We ran r²SCAN on orthorhombic intermetallic ScAu5Zn6 (Immm) and found that its shortest Au–Zn bond length is 2.65 Å and its shortest Sc–Au bond length is 2.82 Å.
When triclinic barium vanadium fluoride (Ba2V3F12) (P-1) is calculated with r2SCAN+U, the shortest V–F bond length is 1.91 Å and the shortest Ba–F bond length is 2.65 Å.
We ran r2SCAN+rVV10 on Tl3YPu2Se6 (C2/m) and found that its shortest Y–Se bond length is 2.87 Å, its shortest Pu–Se bond length is 2.92 Å and its shortest Tl–Se bond length is 3.29 Å.
When PbLaBr5 (P21/m) is calculated with r2SCAN+rVV10, the shortest La–Br bond length is 2.91 Å and the shortest Pb–Br bond length is 2.97 Å.
We ran r²SCAN on rhombohedral intermetallic TaNb6Ni6 (R-3m) and found that its closest Ni–Ni contact distance is 2.41 Å, its shortest Ta–Ni bond length is 2.54 Å, its closest Nb–Nb contact distance is 2.60 Å and its shortest Nb–Ni bond length is 2.68 Å.
When tetragonal intermetallic SrAl12 (I4/mmm) is calculated with r²SCAN, the closest Al–Al contact distance is 2.69 Å and the shortest Sr–Al bond length is 3.33 Å.
We ran r²SCAN on monoclinic lithium promethium dysprosium selenide (Li3Pm2DySe6) (C2/m) and found that its shortest Li–Se bond length is 2.83 Å, its shortest Dy–Se bond length is 2.86 Å and its shortest Pm–Se bond length is 2.93 Å.
We ran r²SCAN on orthorhombic gadolinium rhenium carbide (Gd2ReC2) (Pnma) and found that its shortest Re–C bond length is 1.91 Å and its shortest Gd–C bond length is 2.53 Å.